BLYP predicts that chalcopyrite CdSiP₂ (remark: the highest polar mode's) has a TO phonon at Γ of 426 cm⁻¹.

r²SCANh predicts that rock-salt CrN (Fm3̄m, no. 225) has a TO phonon at Γ of 397 cm⁻¹.

HSE06 gives rock-salt LiH a TO phonon at Γ of 607 cm⁻¹. Experimentally, it has a zone-centre TO phonon of 584 cm⁻¹ (table mostly at 300 K).

rev-vdW-DF2 gives rock-salt SrO (Fm-3m) a TO phonon at Γ of 211 cm⁻¹. When SrO (Fm-3m) is measured, the zone-centre TO phonon is 231 cm⁻¹.

RPBE predicts that AlN (F-43m) has a TO phonon at Γ of 623 cm⁻¹. Experiment gives it a zone-centre TO phonon of 655 cm⁻¹ (zincblende).

optB86b-vdW gives 3C-GaP a TO phonon at Γ of 350 cm⁻¹. In experiments on it, the zone-centre TO phonon is 367.3 cm⁻¹ (sphalerite, 298 K, Raman scattering).

r²SCAN+rVV10 gives 1T-PtS₂ (P3̄m1, no. 164) (remark: the highest polar mode's) a TO phonon at Γ of 328 cm⁻¹.

rev-vdW-DF2 gives zinc-blende InSb a TO phonon at Γ of 168 cm⁻¹. Experiment gives it a zone-centre TO phonon of 5.21 THz (single crystal, 298 K).

PBE predicts that CdCl2 (R-3m) (remark: the highest polar mode's) has a TO phonon at Γ of 201 cm⁻¹.

PBE gives ilmenite NiTiO₃ (R3̄, no. 148) (remark: the highest polar mode's) a TO phonon at Γ of 633 cm⁻¹.

r²SCANh predicts that scheelite-type BaWO4 (I41/a) (remark: the highest polar mode's) has a TO phonon at Γ of 822 cm⁻¹.

HSE06 predicts that wurtzite InN (P63mc) (remark: the highest polar mode's) has a TO phonon at Γ of 475 cm⁻¹. Experimentally, it has a zone-centre TO phonon of 449 cm⁻¹ (wurtzite, 300 K, A1, Raman scattering).